Simulation summary

At the PBEsol level, an AlCo3Zr2(10-10) slab in P6_3/mmc, #194 (4.4 Å thick layer) shows an electronic DOS in a window of about ±0.2 eV centered on the Fermi energy of 1.254 states/eV per atom, a spin polarization around the Fermi energy of -23.32 % and a max. atomic spin moment ms of 0.743 μB. According to TM, a (010)-oriented slab of Sn6Mg5Ca (~14 Å slab cut parallel to {110} of the tetragonal parent structure, with Ag occupying the outermost Mg sites) (remark: doubtful) has an electronic DOS in a window of about ±0.2 eV centered on the Fermi energy of 0.408 states/eV per atom. According to PBEsol, a SnPdAu2(100) slab in I-4m2, #119 (6.1 Å thick layer) (remark: doubtful) has an electronic DOS in a window of about ±0.2 eV centered on the Fermi energy of 0.425 states/eV per atom. At the r2SCAN-L level, RhLaAsO in P4/nmm, #129 shows an electronic DOS in a window of about ±0.2 eV centered on the Fermi energy of 0.580 states/eV per atom. At the r²SCAN level, Ni4Co3V in I4/mmm, #139 (remark: doubtful) shows an electronic DOS in a window of about ±0.2 eV centered on the Fermi energy of 0.719 states/eV per atom, a spin polarization around the Fermi energy of -39.55 % and a max. atomic spin moment ms of 2.054 μB. According to LDA, a NiRu4Si5(100) slab in C2/m, #12 (5.9 Å thick layer) has an electronic DOS in a window of about ±0.2 eV centered on the Fermi energy of 0.655 states/eV per atom. According to vdW-DF3-opt2, a NbTiZr2N4(110) slab in P4mm, #99 (11.1 Å thick layer) has an electronic DOS in a window of about ±0.2 eV centered on the Fermi energy of 0.387 states/eV per atom. At the r2SCAN+SOC level, a HfYN2(11-20) slab in R-3m, #166 (9.8 Å thick layer) (remark: doubtful) shows an electronic DOS in a window of about ±0.2 eV centered on the Fermi energy of 0.372 states/eV per atom. According to r2SCAN+D3(BJ)-ATM, a Pd3NbMg2(110) slab in P4/mmm, #123 (4.1 Å thick layer) has an electronic DOS in a window of about ±0.2 eV centered on the Fermi energy of 0.780 states/eV per atom. According to r²SCAN, the (010) surface of Ti2NiAs in P21/m (7.1 Å film) has an electronic DOS in a window of about ±0.2 eV centered on the Fermi energy of 1.030 states/eV per atom. According to LDA, GeTe in P3m1, #156 has an electronic DOS in a window of about ±0.2 eV centered on the Fermi energy of 0.150 states/eV per atom and an average band velocity magnitude at EF of 4.741 10⁵ m/s. According to WC, the (110) surface of Sc2FeIn in P4/mmm (9.0 Å film) (remark: doubtful) has an electronic DOS in a window of about ±0.2 eV centered on the Fermi energy of 1.066 states/eV per atom. According to PBEsol, a (100)-oriented slab of CoRh2Se6 (film thickness ~9 Å, plane indexed on the ordered lattice, Te replacing the outermost Se atoms) (remark: doubtful: the average over energy may be far from the value at the Fermi level itself, and can even change the other way) has an electronic DOS in a window of about ±0.2 eV centered on the Fermi energy of 0.639 states/eV per atom. According to PBEsol, the (110) surface of La5AgZn4 in P4/mmm (5.3 Å film) (remark: doubtful: the cells may differ in a second way, such as a distortion that only some of them made, so their differences needn't come from the stated change) has an electronic DOS in a window of about ±0.2 eV centered on the Fermi energy of 1.440 states/eV per atom. At the PBEsol level, Pd3Te4 in R-3m, #166 shows an electronic DOS in a window of about ±0.2 eV centered on the Fermi energy of 0.409 states/eV per atom. At the r²SCAN level, a (110)-oriented slab of Al3PtCo2 (thickness: approx. 8 Å, indexing: ordered cell) shows an electronic DOS in a window of about ±0.2 eV centered on the Fermi energy of 0.402 states/eV per atom, a spin polarization around the Fermi energy of -29.14 % and a max. atomic spin moment ms of 1.214 μB. According to optB88-vdW, the (010) surface of MgIn3Sn2 in Cmmm (21.4 Å film) (remark: doubtful) has an electronic DOS in a window of about ±0.2 eV centered on the Fermi energy of 0.433 states/eV per atom. At the HISS+SOC level, a SnInSb(11-20) slab in P3m1, #156 (10.7 Å thick layer) shows an electronic DOS in a window of about ±0.2 eV centered on the Fermi energy of 0.345 states/eV per atom. According to GAM, a Ni3Co2Fe3(110) slab in P4mm, #99 (5.2 Å thick layer) has an electronic DOS in a window of about ±0.2 eV centered on the Fermi energy of 1.212 states/eV per atom, a spin polarization around the Fermi energy of -68.54 % and a max. atomic spin moment ms of 3.120 μB. According to r²SCAN, an Al2NiTi(11-20) slab in P3m1, #156 (9.8 Å thick layer) has an electronic DOS in a window of about ±0.2 eV centered on the Fermi energy of 0.726 states/eV per atom. At the HISS+SOC level, a CoTa4Si(100) slab in I422, #97 (9.2 Å thick layer) shows an electronic DOS in a window of about ±0.2 eV centered on the Fermi energy of 0.529 states/eV per atom. According to PBEsol, an Al2Y6O(111) slab in Fm-3m, #225 (5.5 Å thick layer) has an electronic DOS in a window of about ±0.2 eV centered on the Fermi energy of 1.188 states/eV per atom. At the r2SCAN+rVV10 level, AlInPd2Ba in P4/nmm, #129 (remark: doubtful) shows an electronic DOS in a window of about ±0.2 eV centered on the Fermi energy of 0.578 states/eV per atom. According to HSE06, a VTi3C2N2(010) slab in C2/m, #12 (4.5 Å thick layer) (remark: doubtful: the average over energy may be far from the value at the Fermi level itself, and can even change the other way) has an electronic DOS in a window of about ±0.2 eV centered on the Fermi energy of 0.274 states/eV per atom. At the PBEsol level, a (110)-oriented slab of Zn2RuHf3 (ca. 9 Å thick, outermost ruthenium exchanged for manganese) shows an electronic DOS in a window of about ±0.2 eV centered on the Fermi energy of 0.843 states/eV per atom. At the PBEsol level, an In2CuAu8(001) slab in Immm, #71 (11.8 Å thick layer) shows an electronic DOS in a window of about ±0.2 eV centered on the Fermi energy of 0.396 states/eV per atom. At the HSE06 level, a Zr2Se(11-20) slab in P6_3/mmc, #194 (5.2 Å thick layer) shows an electronic DOS in a window of about ±0.2 eV centered on the Fermi energy of 0.847 states/eV per atom. According to PBEsol, an InTi4MgN2(11-20) slab in P-6m2, #187 (6.1 Å thick layer) has an electronic DOS in a window of about ±0.2 eV centered on the Fermi energy of 0.798 states/eV per atom. At the r2SCAN+SOC level, an AlTiZrSc(100) slab in P4/nmm, #129 (10.4 Å thick layer) shows an electronic DOS in a window of about ±0.2 eV centered on the Fermi energy of 1.192 states/eV per atom. According to HSE06, a Zn2Pd6B(111) slab in Fm-3m, #225 (9.1 Å thick layer) (remark: doubtful) has an electronic DOS in a window of about ±0.2 eV centered on the Fermi energy of 0.182 states/eV per atom. At the SG4 level, a Mo2WNb3(001) slab in Imma, #74 (13.6 Å thick layer) shows an electronic DOS in a window of about ±0.2 eV centered on the Fermi energy of 0.868 states/eV per atom. At the BEEF-vdW level, Mo4WNb5 in P4/mmm, #123 (remark: doubtful) shows an electronic DOS in a window of about ±0.2 eV centered on the Fermi energy of 0.665 states/eV per atom.